## amorphous InGaZnO₄ with a low mass density of 5.24 g cm⁻³, O atom (neighbours Ga at 1.83 Å (which has 4 O), In at 2.18 Å (5 O), In at 2.19 Å (5 O); 2.42 Å from the defect) at interstitial H (charge 0; as H on metal; nearest metals In at 2.3 Å, Ga at 3.1 Å, In at 3.1 Å, Zn at 3.2 Å and In at 3.2 Å)
HSE06 on r²SCAN geometries results
remark: a learned potential made the glass; this form is never the stable one in HSE06
isotropic ¹⁷O hyperfine coupling: -24.6 MHz
principal ¹⁷O hyperfine value (smallest in size): -8.8 MHz
principal ¹⁷O hyperfine value (middle in size): -9.1 MHz
principal ¹⁷O hyperfine value (largest in size): -56.0 MHz

## three-step CpRu(CO)2Et/O₂/H₂ thermal ALD process for Ru on Ru(10-15), doses: 10 Pa for 2 s then 100 Pa for 10 s then 100 Pa for 10 s, with 5 s purges
a mean-field microkinetic model on RPBE//rev-vdW-DF2 (worse than guessing on published processes) results
remark: this model missed its lab check; every site acts as a step edge in the model; the precursor already loosens a ligand as it lands; the model has no sink for the precursor's carbon, so any that stays limits growth; no growth of Ru; that may be false, as this functional puts deposition too far uphill
net Ru growth per cycle (100 °C): 0.00 atoms/nm²

## α-cristobalite SiO₂(101) surface with a single-silanol density of 4.9 nm⁻², reaction O-SiMe2(NMe2)* + iPrOH → O-SiMe2(OiPr)* + HNMe2 (co-reactant's ligand exchange; following O-H* + SiMe2(NMe2)2 → O-SiMe2(NMe2)* + HNMe2; the grafted Si is bonded to one O of the surface), 1.63 nm² surface cell
ωB97M-V//r²SCAN+rVV10 with a CCSD(T) cluster correction results
remark: not checked against measurements
adsorption energy before reaction (negative if bound): -0.91 eV
reaction energy (from the separated reactants to the separated products): -0.45 eV
reaction energy (from the separated reactants to the adsorbed products, before desorption): -0.86 eV
desorption energy of the gaseous product: 0.41 eV

## Σ5 (001) twist grain boundary in rock-salt TiN
r2SCAN results
radius of the largest interstitial hole, to the nearest nucleus: 2.26 Å

## (001)-(2×1) surface of Si, clean away from the reaction site, reaction CH2* → CH* + H* (decomposition of an adsorbed fragment; the group's H moves to a surface Si atom that is bonded to its site) bridging neighbouring atoms of two dimers in one row (Si and Si), 2.36 nm² surface cell
r²SCAN+rVV10 results
remark: not checked against measurements; a state with two lone dangling bonds may have a lower, spin-polarized form
reaction energy: 0.85 eV

## dissociation of adsorbed MoF₄ into adsorbed MoF₃ and F on Mo(110)
harmonic transition-state theory on rev-vdW-DF2 results
remark: this method missed its lab check on barriers
log10 of the forward rate constant in s⁻¹ (200 °C): 7.5
log10 of the forward rate constant in s⁻¹ (300 °C): 8.5
log10 of the forward rate constant in s⁻¹ (400 °C): 9.1
log10 of the backward rate constant in s⁻¹ (300 °C, per site at unit coverages): 7.4

## amorphous HfO2 with 6.7 OH per nm², reaction O-H* + HfCp2Cl2 → O-Hf(C5H5)Cl2* + CpH (HfCp2Cl2 = dichlorobis(cyclopentadienyl)hafnium) at a full inhibitor layer of butanethiol (bound by BuSH + OH* → C4H9S* + H2O; 3.3 per nm²), less one molecule per cell,, 1.19 nm² cell
optB88-vdW//r²SCAN+rVV10 results
remark: not checked against measurements; one patch of a glass that a learned potential made
reaction energy (from the separated reactants to the adsorbed products): -1.40 eV
reaction energy (from the separated reactants to the separated products): -0.98 eV

## pseudomorphic Co film on the bare cubic TaN(100) surface, 3 monolayers
r²SCAN+rVV10 results
remark: includes a change of the substrate itself; a soft, vacancy-free slab, unlike the real crystal; the slab's layers can slide, which moves energies by 0.2 eV
work function: 4.41 eV
shortest distance from the first layer to substrate N: 2.00 Å
Bader charge per atom of the first layer: -0.07 e
magnitude of the top layer's Hirshfeld spin moment per atom: 2.20 μB
top layer's d-band centre relative to the Fermi level: -2.15 eV

## Pd_5 supported on single-layer h-BN, most stable flat-lying geometry
r²SCAN+rVV10 results
remark: the flat form may be barely stable, or a saddle
shortest Pd-Pd distance within the cluster: 2.60 Å
shortest distance to a surface B atom: 2.21 Å
net Bader charge on the cluster: 0.07 e
net Hirshfeld spin moment on the cluster: 1.7 μB
adhesion energy against the free cluster frozen in this shape (positive if bound): 1.77 eV

## alpha-Al2O3 (R-3c), Cd on Al's site, in its lowest form at each charge
HSEsol results
remark: the supercell may bias an open shell's anisotropy; not checked against measurements
lowest principal value of the elastic dipole (positive if it expands the crystal) (charge 0): 13.8 eV
middle principal value of the elastic dipole (positive if it expands the crystal) (charge 0): 18.0 eV
highest principal value of the elastic dipole (positive if it expands the crystal) (charge 0): 20.6 eV

## amorphous multicomponent oxide with In, Ga and Zn cations in a mole ratio of 1:1:2, Zn atom (bonded to 3 O; to 4 O without the defect; 1.69 Å from the defect) at an O vacancy (charge 0; the missing O was bonded to 2 In and 2 Zn; nearest metals Zn at 1.7 Å, In at 2.0 Å, In at 2.1 Å, Zn at 2.4 Å and In at 3.2 Å)
r2SCAN results
remark: such values missed their lab check; a learned potential made the glass
quadrupole coupling C_Q of ⁶⁷Zn: 25.2 MHz
field-gradient asymmetry η: 0.69

## initially clean monoclinic ZrO₂(-111) with 5.3 HCl per nm² adsorbed, 1.33 nm² surface cell
r²SCAN+rVV10 results
remark: a rebuilt layer, which a real surface needn't reach; from a provisional projection
mean H-O ICOHP (added H bonded to 1 O): -8.90 eV
mean H-O bond order ICOBI (added H bonded to 1 O): 0.72

## amorphous Ga₂O₃ (a-Ga₂O₃), O atom (bonded to 3 Ga; 2.61 Å from the defect) at an O vacancy holding one H (charge -1; as H on metal; the missing O was bonded to 3 Ga; nearest metals Ga at 1.1 Å, Ga at 1.6 Å, Ga at 2.5 Å, Ga at 3.1 Å and Ga at 3.4 Å)
HSE06 on r²SCAN geometries results
remark: such values missed their lab check; a learned potential made the glass; metals trap two of the electrons, and in HSE06 such forms are almost never as stable as charge +1
quadrupole coupling C_Q of ¹⁷O: 5.69 MHz

## unimolecular gas-phase decomposition of InF₂(NH₂) to InF₂ + NH₂
r²SCAN-D4//ωB97X-D3(BJ) results
remark: not checked against measurements
bond dissociation energy at 0 K: 2.64 eV

## Ge(110) with adsorbed H covering the rest of the surface, band of the Ge-H stretch of GeH bonded to three Ge (2 modes per cell) at the reacting site after the step SiH3CH3(g) → SiH2CH3* + H* (at two bonded surface atoms (bare Ge and bare Ge)), cell area 1.4 nm²
r²SCAN+rVV10 results
remark: the product may have lower forms
harmonic wavenumber (intensity-weighted mean): 2037 cm-1
anharmonic wavenumber (Morse estimate): 1955 cm-1
harmonic wavenumber with D in place of H: 1450 cm-1

## Cl⁺ fragment ion production via e⁻ + SiFCl₃ → SiFCl₂ + Cl⁺ + 2e⁻ in the gas phase
PBE0-D3(BJ)//ωB97X-D3(BJ) results
remark: not checked against measurements
thermochemical threshold energy at 0 K: 17.66 eV